First-principles data

iron (110) deposited on FeCo (110) / r2SCAN+rVV10 / work per unit area to separate the interface into two free surfaces 6.00 J/m2 / shortest nearest-neighbour distance across the interface 2.45 Å / contact potential difference (CPD) 0.0506 eV
sodium chloride (110) deposited on LaAsTe (001) / r2SCAN+rVV10 / work per unit area to separate the interface into two free surfaces 0.548 J/m2 / shortest nearest-neighbour distance across the interface 2.89 Å / interface dipole -0.732 eV
zinc (0001)–TiO2-terminated barium titanate (001) (cubic perovskite structure) interface / r2SCAN+rVV10 / interface distance d_int 2.41 Å
strontium selenide (100) deposited on platinum(II) sulfide (101) / r2SCAN+rVV10 with HSE06 band edges / valence band discontinuity ΔEv (positive if higher in SrSe) -0.768 eV / conduction band discontinuity ΔEc (positive if higher in SrSe) 0.605 eV
nickel (100)/magnesium sulfide (100) Schottky contact / r2SCAN+rVV10 with HSE06 band edges (remark: this method failed a lab check: a barrier's change between two metals on one substrate) / n-type Schottky barrier height 0.645 eV / p-type Schottky barrier height 3.19 eV
Al0.5La0.5O1.09N0.27 on 4H-SiC / r2SCAN with hybrid band edges (remark: a learned potential made the glass; this method failed a lab check: barrier for electrons) / conduction band offset (Al0.5La0.5O1.09N0.27 relative to 4H-SiC) 0.829 eV
P-3m1 CaI2(0001) on R-3m Bi2GeTe4(0001) / r2SCAN+rVV10 / work per unit area to separate the interface into two free surfaces 0.221 J/m2 / shortest nearest-neighbour distance across the interface 4.19 Å / interface dipole -0.136 eV
CoNiSi4 (R-3m) / r²SCAN / rigidity modulus 88 GPa / E-modulus 228 GPa